DFT results

Mn4Al3GaGe4 (I4mm); SOGGA; DOS within ~0.4 eV of EF 0.542 states/eV per atom; spin polarisation in the vicinity of the Fermi level -40.17 %; max. atomic spin moment ms 1.726 Bohr magnetons; ΔH_mix relative to MnGaGe (P4/nmm) and MnAlGe (P4/nmm) 0.658 meV per atom
Ta4MoC4 (I4/m), (100) surface, 3.5 Å film; HSE; theoretical band-gap energy 0.00 eV